DFT results

Sr2AlVO6 (space group Fm-3m, no. 225) by r2SCAN meta-GGA -> formation energy per atom -3.17 eV/atom
CdI2-type nickel ditelluride by SG4 -> density of states within about 0.2 eV of the Fermi energy 0.562 states/eV per atom, avg. Fermi velocity vF 5.809 10⁵ m/s
Cu6Zn2N (space group Fm-3m, no. 225) by DFT (PBEsol) -> bulk resistivity at room temperature 50.1 micro-ohm cm
Re3Se4Te2 (space group P-3m1, no. 164) by PBEsol+SOC (remark: doubtful) -> maximum site-projected spin moment 0.686 μB
LaGaTeSe (space group Pmc21) by HSE06 hybrid DFT -> formation energy per atom -1.43 eV/atom
Ba4Mg3ZnAl2 (space group Cm, no. 8) by r2SCAN+SOC -> formation energy per atom -0.12 eV/atom
SrZnO2 (strontium zincate) (space group R-3m, no. 166), pressurized to 12 GPa by r2SCAN meta-GGA -> lowest q = 0 optical phonon frequency ν_opt (minus sign if imaginary) 107.9 cm-1
GeZr2O6 (space group Cm, no. 8) by SevenNet-l3i5 (machine-learned potential) -> formation energy per atom -2.63 eV/atom
In4Bi (space group P-3m1, no. 164), uniaxial strain ∥ [1-100]: +0.8% by MACE-MPA-0 (machine-learned potential) -> lowest q = 0 optical phonon frequency ν_opt (minus sign if imaginary) 11.84 cm-1
CdZn3O4 (space group Pmm2, no. 25) by DFT (PBEsol) -> modulus of rigidity (Hill average) 31.97 GPa, polycrystalline Young's modulus (Hill) 88.80 GPa, polycrystalline Poisson's ratio ν (Hill average) 0.389, polycrystalline longitudinal elastic wave velocity vl 5.370 km s⁻¹, transverse elastic wave velocity in the polycrystal 2.292 km s⁻¹
AgCd2GaTe4 (space group Pmn21) by r2SCAN+D4 -> volume 32.5 Å³ per atom
LiHfPdAl (space group F-43m) by PET-MAD-S 1.6+D3(BJ) (machine-learned potential) -> volume 15.4 Å³ per atom